DFT results

- K2ZnGe2O6 [C2221]: r2SCAN meta-GGA bulk elastic modulus 49 GPa
- KPt3Si [P6/mmm]: r2SCAN meta-GGA bulk elastic modulus 116 GPa
- Ga2SnBr6 [R3]: r2SCAN+rVV10 bulk elastic modulus 11 GPa
- La₃Sb₂Te [#71]: r2SCAN+rVV10 bulk elastic modulus 59 GPa